Simulation summary

Calculations on reacted SF4 (split into S (on Si and Ti), 3 × F (on Ti) and F (on Si and Ti)) on pristine (001) facet of C54-type TiSi$_2$ (adsorbate coverage of 0.64 per nm²) with r2SCAN on r2SCAN+rVV10 geometries (remark: the thin slab distorts; the surface is metastable, as it has a lower form; other products may be lower) yield a work function after adsorption of 4.75 eV.
With r2SCAN on r2SCAN+rVV10 geometries, we obtain for reacted MoCl5 (split into Cl2Mo (on Ta) and 3 × Cl (on Ta)) on bare θ-TaN(0001), ending in Ta (coverage 1.12 per nm²) (remark: the surface is metastable, as it has a lower form; other products may be lower) a work function after adsorption of 4.93 eV.
Calculations on intact adsorbed Mo(NtBu)2(NMe2)2 on uncovered (110) face of molybdenum (adsorbate coverage of 0.65 per nm²) with r2SCAN on r2SCAN+rVV10 geometries (remark: at best metastable, as a reacted form is lower) yield a work function after adsorption of 3.18 eV.
Calculations on intact adsorbed SiH2 on Ru(0001), with a quarter layer of O in hcp hollows (2×2) (coverage 0.99 per nm²) with r2SCAN on r2SCAN+rVV10 geometries (remark: a bond of the surface opens) yield a work function after adsorption of 5.31 eV.
With r2SCAN on r2SCAN+rVV10 geometries, we obtain for the adsorbed product of the step WCl5 → WCl4* + Cl* on bare Pt(111) (coverage 0.94 per nm²) (remark: the program warned about the relaxation's electronic state; the product may have lower forms) a work function after adsorption of 5.68 eV.
Calculations on intact adsorbed RuCpEt(CO)2 on bare TiN(100) (coverage 0.86 per nm²) with r2SCAN on r2SCAN+rVV10 geometries yield a work function after adsorption of 2.95 eV.
Calculations on intact adsorbed TiI4 on Ir(111), with a quarter layer of O in fcc hollows (2×2) (coverage 0.98 per nm²) with r2SCAN on r2SCAN+rVV10 geometries (remark: at best metastable, as a reacted form is lower; a bond of the surface opens) yield a work function after adsorption of 5.56 eV.
With r2SCAN on r2SCAN+rVV10 geometries, we obtain for intact adsorbed NiCp2 on bare CoSi2(111), ending in a Si-Co-Si trilayer (coverage 0.91 per nm²) (remark: partly dissociated, with a bond stretched by over 18%) a work function after adsorption of 3.92 eV.
With r2SCAN on r2SCAN+rVV10 geometries, we obtain for the adsorbed product of the step Ti(NMe2)3* → Ti(NMe2)2* + NMe2* (earlier: Ti(NMe2)4 dissociates at its bond to NMe2) on uncovered (111) face of copper (adsorbate coverage of 1.14 per nm²) (remark: the product may have lower forms) a work function after adsorption of 3.16 eV.
With r2SCAN on r2SCAN+rVV10 geometries, we obtain for intact adsorbed EtSH on uncovered (110) face of tantalum (adsorbate coverage of 0.81 per nm²) (remark: at best metastable, as a reacted form is lower) a work function after adsorption of 4.04 eV.
Calculations on the adsorbed product of the step NH3 → NH2* + H* (NH3 dissociates at a bond to H) on 0.5 ML O(3-fold hollow)/W(110)-(2×1) (adsorbate coverage of 0.88 per nm²) with r2SCAN on r2SCAN+rVV10 geometries (remark: the product may have lower forms) yield a work function after adsorption of 4.82 eV.